Within rev-vdW-DF2//r2SCAN+rVV10, the ligand transfer F* + BCl3 → Cl* + BFCl2, which hands Cl to a top Sn atom (originally bonded to 6 F; already with 1 Cl in place of as many F) on SnF4(001) (surface area of 1.65 nm² per cell) (remark: not checked against measurements) is found to have an E_ads before reaction (negative = bound) of -0.21 eV, a final-state energy before desorption, relative to the separated reactants of 0.16 eV and an energy of reaction from isolated reactants to desorbed products, with the surface in its most stable structure found of -0.02 eV.
Within DFT (r2SCAN), an O atom (bonded to 1 In and 2 Ga at 1.81 to 2.11 Å) in amorphous indium gallium oxide with an atomic In:Ga ratio of 1:2 (defect-free quenched configuration #6) (remark: such values missed their lab check; a learned potential made the glass) is found to have a C_Q(¹⁷O) of 5.58 MHz and an asymmetry parameter of the nuclear quadrupole interaction of 0.54.
Within r2SCAN+rVV10, the reaction B2H6(g) → BH3* + BH3(g) (dissociative adsorption; one BH3 stays on the Ge atom) at the two atoms of one dimer (bare Ge and bare P) on Ge(001)-(2×1):H surface, apart from the reacting sites (A = 2.56 nm² per surface cell) (remark: not checked against measurements) is found to have an E_ads before reaction (negative = bound) of -0.24 eV, an energy change on going from the separated reactants to the separated products of 1.28 eV and an energy change from the separated reactants to the separated products, at the energetically preferred site found of 0.74 eV.
A Zn atom (bonded to 4 O; 2.65 Å from the defect) at interstitial H (charge -1; as a hydroxyl; nearest metals Zn at 2.6 Å, In at 2.6 Å, Ga at 2.6 Å, Zn at 2.6 Å and Ga at 2.7 Å) in amorphous In-Ga-Zn oxide (In:Ga:Zn = 5:1:3) was studied in HSE06 on r2SCAN geometries (remark: such values missed their lab check; a learned potential made the glass; it may ionize in a larger cell; metals trap two of the electrons, and in HSE06 such forms are almost never as stable as charge +1; includes a lasting rearrangement of the glass), where its ⁶⁷Zn quadrupolar coupling constant C_Q equals 24.5 MHz.
Within HISS, interstitial O in the near-interface region of the Al2O3/Ga-terminated GaAs(001) system (2.4 Å into the GaAs from interface 2, the lower cation-terminated (001) face of GaAs against Al2O3, bonded to 1 As + 1 Ga at charge 0, bonded to 4 Ga at charge -2) (remark: one site in one model; one charge is only metastable; its depth differs with its charge; the same calculation in HSE06 missed its lab check) is found to have an E(0/-1) − E_V, with E_V of GaAs of 3.33 eV and an E(0/-2) − E_V, with E_V of GaAs of 1.80 eV.
Within HSE06 on r2SCAN geometries, an In atom (bonded to 5 O at 2.05 to 2.39 Å) in In2O3 (amorphous) (defect-free quenched configuration #6) (remark: such values missed their lab check, which had only other elements; a learned potential made the glass) is found to have a ¹¹⁵In NQCC (C_Q) of -318 MHz.
Within r2SCAN-D4/SMD//B3LYP-D4, H2O2 + F⁻ (aq) oxidation of the Si–C bond of the SiC or SiCO cluster model Si(OH)F2–CH2SiH3 (+3 explicit H2O, [etchant] = 1 mol/L, preassociated, alternative to the lowest path, stepwise oxidation) (remark: this method missed its lab check) is found to have a ΔG‡(25 °C, largest rise from reactants or any earlier minimum) of 69.0 kJ mol⁻¹.
Within HISS, a Si dangling bond (backed by three Si, a centre of the Pb family) near the interface of Si2N2O on Si(001) (0.8 Å into the Si from interface 1, total charge 0, reaction: Si• + HF → Si-F + H) (remark: one path at one site in one model; an end point may not be fully relaxed; not checked against measurements) is found to have an asymptotic reaction energy (separated reactants to separated products) of 0.47 eV.
Te-site Gd (GdTe) in paratellurite (tellurium(IV) oxide) was studied in hybrid DFT (HSE06) (remark: the host's gap may be too narrow; not checked against measurements; 4f levels left out), where its ε(2+/1+) − E_v equals 0.87 eV, its E_c − ε(2+/1+) equals 3.32 eV, its ε(1+/1-) − E_v equals 0.96 eV and its E_c − ε(1+/1-) equals 3.24 eV.
the surface reaction O2(a) → 2 O(a) on rhodium (111) precovered with 1.3 hfac per square nanometre (1.57 nm² cell, hfac: hexafluoroacetylacetonate) was studied in harmonic transition-state theory on RPBE//rev-vdW-DF2 (remark: any barrier to entering the layer is left out), where its log10 of the reactive uptake coefficient at 300 °C, excluding site blocking by the layer equals 0.0.
the reaction Co(tmeda)Cl2* → Co(CH3N(CH2)CH2CH2N(CH3)CH3)Cl2* + H* on Si-terminated CoSi2(111) precovered with 8.1 Cl per nm² (1.49 nm² cell, tmeda: tetramethylethylenediamine) was studied in rev-vdW-DF2 (remark: this method missed its lab check on clean surfaces' barriers; the barrier may be far too high, as the path may not begin at the reactant's lowest pose; the surface itself rearranges), where its E_TS relative to the gas-phase reactant equals 1.44 eV.
Ni36Al24O40 in the amorphous state (melt-quenched, parallel starting moments, frozen lattice) was studied in LDA + Kubo-Greenwood on PBEsol geometries (remark: the same calculation in PBEsol missed its lab check on glasses; the cells have too few levels near the Fermi level for a sure extrapolation; the true value may be far higher, owing to localization; its elements have begun to separate, so it may depend on the cell's size; one sample has a void; a learned potential made the glass), where its residual resistivity of the parallel spin channel taken alone equals 2700 μΩ-cm and its spin-down residual resistivity, down being antiparallel to the initial moments equals 880 μΩ-cm.